Computed values

LiCsO8BrCl (R3m, no. 160) | MN12-SX | onset energy of strong light absorption (abs. coeff. 10/μm) 7.000 eV | reflectance (589 nm) 5.553 % | real part of the complex refractive index at 589 nm 1.617 | k at 589 nm 0.000 | real part of the complex refractive index at 193 nm 1.832 | k at 193 nm 0.011
B4NP2As (P3m1), at 7.5 GPa | r2SCAN meta-GGA (remark: doubtful: the gap is so narrow that the bands may be crossed or inverted) | calculated energy gap 0.02 eV
BeMgCd4Se4Te2 (Pmm2, no. 25), at 3 GPa | DFT (PBEsol) | mean atomic volume 26.2 Å³/atom
AuIr3 (I4/mmm, no. 139) | OFR2 | formation energy 0.32 eV/atom
TiLa3Sb5 (P63/mcm, no. 193), -3% uniaxial strain along [11-20], other dimensions held | r2SCAN meta-GGA (remark: doubtful) | density of states within about 0.4 eV of the Fermi energy 0.374 states/eV per atom
CuNi4Pt5 (P4/mmm, no. 123) | PET-OMat-S (machine-learned potential) | formation energy -0.10 eV/atom
AlIrTiCa (F-43m, no. 216) | PBEsol+DMFT | largest screened d-shell local moment in the paramagnetic phase 0.074 μB | largest unscreened (instantaneous) d-shell local moment 1.660 μB
Zn4Cu3Ag (P4/mmm, no. 123) | DFT (PBEsol) | compression modulus 130 GPa